Simulation summary

O-deficient site (V_O) with 2 H added, close to the a-HfO2/a-InGaZn4O7 interface (0.9 angstroms inside the InGaZn4O7 (amorphous) from interface 2) was studied in r2SCAN (remark: one site in one model; a metastable level in HSE06; the glass itself may hold the carrier; the passivant doesn't stay bonded at the defect; the defect moves or rebonds away from this site; includes a wider rearrangement of the stack; its depth differs with its charge; the same calculation in HSE06 missed its lab check), where its (+3/+2) charge transition level above the a-InGaZn4O7 VBM equals 0.29 eV.
Within TASK, an O vacancy near the interface of amorphous Al2O3 on amorphous InGaZn4O7 (5.0 Å into the amorphous InGaZn4O7 from interface 2, at a site bonded to 1 Ga + 3 In + 1 Zn) (remark: one site in one model; the glass itself may hold the carrier; not converged with the cell's size; a lower structure may be missing; the same calculation in HSE06 missed its lab check) is found to have a (+2/0) charge transition level above the a-InGaZn4O7 VBM of 1.55 eV.